Computed values

At the r2SCAN+rVV10 level, ordered ZnSe0.5Te0.5 [#115] (uniaxial [001] strain of +3%) shows a conduction-band effective mass of 0.12 m₀.